Computed values

C2H5 on Ru(0001) precovered with C8H12 (1,5-cyclooctadiene) at 1.3 per nm² (1.59 nm² cell, cod: 1,5-cyclooctadiene) was studied in optB88-vdW//rev-vdW-DF2 (remark: the same calculation in rev-vdW-DF2 missed its lab check on clean surfaces; the clean surface's cell may differ in width), where its change in adsorption energy from the clean surface (positive if weaker) equals 0.14 eV.

Rh(CH2CHCH2)3 on the (111) surface of rhodium precovered with 12.7 hydrogen atoms per nm² (1.57 nm² cell) was studied in r2SCAN+rVV10//rev-vdW-DF2 (remark: the same calculation in rev-vdW-DF2 missed its lab check on clean surfaces; an adsorbed state may be short-lived; it may split as it lands; the slab's lower magnetic state isn't used; it binds differently on the clean surface), where its change in adsorption energy from the clean surface (positive if weaker) equals 0.78 eV.

SiHCl3 adsorbed on Si-terminated C54-TiSi2(111) precovered with 3.9 (Cp) per nm² (1.82 nm² cell) was studied in rev-vdW-DF2 (remark: this method missed its lab check on clean surfaces; a pose with a barely broken bond is lower; an adsorbed state may be short-lived; the layer has a lower arrangement that the search missed; the clean surface's cell may differ in width), where its change in adsorption energy from the clean surface (positive if weaker) equals -0.01 eV.

Within r2SCAN+rVV10//rev-vdW-DF2, SiH2Cl2 adsorbed on F-precovered (16.3 nm⁻²) Si-terminated NbSi2(10-12) (1.53 nm² cell) (remark: the same calculation in rev-vdW-DF2 missed its lab check on clean surfaces; the surface itself rearranges; the layer rearranges into a lower form than its reference; it may split as it lands; an adsorbed state may be short-lived; may include a further rebuilding of the surface; it binds differently on the clean surface) is found to have a change in adsorption energy from the clean surface (positive if weaker) of 0.53 eV.